Q: What does DFT (PBEsol) give for scandium antimonide (ScSb) [P63/mmc] (at p = 2 GPa)?
A: The resistivity times mean free path, ρλ (in the basal plane) is 32.43 10⁻¹⁶ Ω m² and the resistivity times mean free path, ρλ (along c) is 51.37 10⁻¹⁶ Ω m².